Simulation summary

1. β-Si3N4, Tc atom occupying a Si lattice site, charge +2, spin 1/2, about Cs symmetry, nucleus: Tc with 4 N at 1.82 to 1.85 Å, part of the defect and with the most spin: PBEsol on HSE06 geometries (remark: transition-metal guests' couplings missed their lab check; the orbital term is left out, and may be large) ⁹⁹Tc Fermi contact coupling -164 MHz, ⁹⁹Tc dipolar hyperfine constant b (A∥ = a + 2b) 104 MHz
2. cubic C [Fd-3m], substitutional Tc impurity, charge 0, spin 1/2, about D2d symmetry, nucleus: Tc with 12 C at 1.83 to 2.59 Å, part of the defect and with the most spin: PBEsol on HSE06 geometries (remark: transition-metal guests' couplings missed their lab check; the orbital term is left out, and may be large) ⁹⁹Tc Fermi contact coupling -118 MHz, ⁹⁹Tc dipolar hyperfine constant b (A∥ = a + 2b) 116 MHz